crystal  space group  case  method  remark  highest zone-center phonon [cm⁻¹]
rock-salt HfC  Fm-3m  +1.5% strain along the [110] axis, no transverse cell relaxation  PET-OMat-S (machine-learned potential)  without LO-TO splitting  370
MoMgN2  P63/mmc  +3% biaxial strain parallel to (10-10)  HSE06  without LO-TO splitting  780
InTl3K2Br6  C2  +0.5% biaxial strain parallel to (001)  PBEsol  without LO-TO splitting  122
HfTeH2  R3m  -  r²SCAN  without LO-TO splitting  1270
ordered In0.8Ga0.2P  Imm2  -  PBEsol  without LO-TO splitting  350
SiGe3O8  P-4  +1.2% biaxial strain in the (001) plane  HSE06  without LO-TO splitting  1066
Zn3BeTe4  P-4m2  +1.2% biaxial strain parallel to (100)  r²SCAN  without LO-TO splitting  448
Y2LaF3At6  Cm  -  PET-MAD-S 1.6+D3(BJ) (machine-learned potential)  without LO-TO splitting  265
VBiPbO5  P-1  external pressure of 5 GPa  r²SCAN  without LO-TO splitting  869
ZnPtBa  P63/mmc  -  HSE06  without LO-TO splitting  164
HfTiMoPd  F-43m  -  HSE06  without LO-TO splitting  232
In2PtLi  Fm-3m  -  HSE06  without LO-TO splitting  311
MgCaAsH  P4/nmm  -  r²SCAN  without LO-TO splitting  901
Cd4SnSe2Te3  Cm  keeping the SnGe4Se2Te3 lattice  r²SCAN  doubtful: the cells may differ in a second way, such as a distortion that only some of them made, so their differences needn't come from the stated change; without LO-TO splitting  186
ordered Ba0.75Sr0.25GaSi  P-6m2  uniaxially strained by -0.75% along [0001]  r²SCAN  without LO-TO splitting  354
MoPt2-type Pt2W  -  -  PBEsol  without LO-TO splitting  190
ZnFeMn2  F-43m  -  r²SCAN  without LO-TO splitting  231
ordered In0.5Ga0.5P0.25As0.75  P3m1  uniaxially strained by +1.2% along [0001]  PBEsol  without LO-TO splitting  315
ordered Na0.5Li0.5O  P63/mmc  -  SevenNet-0 (machine-learned potential)  without LO-TO splitting  765
HfNa2I6  R-3  -  rVV10  without LO-TO splitting  160
CdPSeTe2  C2/m  -  PET-OMat-S+D3(BJ) (machine-learned potential)  without LO-TO splitting  424
CdAt2  R-3m  at 1 GPa  HSE06+D3  without LO-TO splitting  125
CoPS  Pmn21  -  PBEsol  without LO-TO splitting  464
Ga6N2P3As  P3m1  +1% biaxial strain in the (0001) plane  r²SCAN  without LO-TO splitting  621
ZrN  P-62m  -1.2% biaxial strain parallel to (0001)  r²SCAN  without LO-TO splitting  711
ordered K1.5Na0.5Mo0.5W0.5O4  P3m1  -  r²SCAN  without LO-TO splitting  959
ZrTe2  R-3m  -1% biaxial strain parallel to (0001)  HSE06+D3(BJ)  without LO-TO splitting  238
GaAl4As2Sb3  I-4m2  -  PBEsol  without LO-TO splitting  352
Zn6AuCa2  P-3m1  -  PBEsol  without LO-TO splitting  212
ordered Rb0.5Cs0.5ScS2  P-6m2  -  r²SCAN  without LO-TO splitting  366
ordered Hg0.2Cd0.8Se0.2Te0.8  R3m  -0.75% biaxial strain parallel to (0001)  r²SCAN  without LO-TO splitting  183
TiNi2  Cmcm  +1% uniaxial strain along [010]  r²SCAN  without LO-TO splitting  285